DFT results

r²SCAN+rVV10 predicts that the Cu_Fe defect (site 2 of 2) in rhombohedral Mn3Fe4 [R3] (1 in 20) (remark: doubtful: the cells may differ in a second way, such as a distortion that only some of them made, so their differences needn't come from the stated change) has a substitution energy of -2.74 eV. hybrid DFT (HSE06) gives Al substituting for Hg in AgHg2TlS4 [I-42m] (1 in 8) (remark: doubtful: it includes the strain energy of another functional's geometry) a substitution energy of -1.81 eV. r²SCAN+D3(BJ)-ATM gives cubic Zr4Au4Al3Ga [P-43m] (remark: doubtful) a static dielectric constant κ of 22.6. hybrid DFT (HSE06) gives a neutral P-on-N antisite (site 1 of 2) in Al5N4P [I-4m2] (50-atom cell, from the pure elements) (remark: doubtful: it includes the strain energy of another functional's geometry) an E_form of 2.21 eV. r²SCAN+SOC gives the Bi_Si defect in tetragonal Co2PdSi2 [P4/mbm] (1 in 12) (remark: doubtful: it includes the strain energy of another functional's geometry) a substitution energy of 4.07 eV. SevenNet-l3i5 (machine-learned potential) predicts that orthorhombic CsAg2BrCl2 [Cmcm] has an atomic volume of 34.6 Å^3/atom. rVV10 gives a two-dimensional (2D) nanosheet of monoclinic ZrSnS4 [P2_1/m] (1 layer) a formation energy per atom of -0.99 eV atom⁻¹. DFT-PBEsol gives the (010) surface of NbCo [Pnma] (4.0 Å film) a surface energy of 2.61 J/m2.